Calculated properties

According to DD-PBE0 on HSE06 geometries, oxygen-site tellurium in cubic In2O3 (charge +1, spin 1/2, about C1 symmetry, nucleus: In with 6 O at 2.13 to 2.22 Å, 5.51 Å from the atom with the most spin) (remark: this charge is never the stable one; the isotropic part lacks core polarization) has a ¹¹⁵In isotropic hyperfine constant of 49.5 MHz and a ¹¹⁵In anisotropic HF coupling A_aniso (A∥ = A_iso + 2A_aniso) of 1.63 MHz.
At the PBEsol on HSE06 geometries level, the silicon–vacancy complex (Si_{In}–V_{In}) in InP (charge -1, spin 1/2, about C1 symmetry, nucleus: In with 4 P at 2.54 to 2.61 Å, 2.55 Å from the atom with the most spin) (remark: the isotropic part lacks core polarization) shows a ¹¹⁵In isotropic hyperfine constant of -72.5 MHz and a ¹¹⁵In anisotropic HF coupling A_aniso (A∥ = A_iso + 2A_aniso) of 3.12 MHz.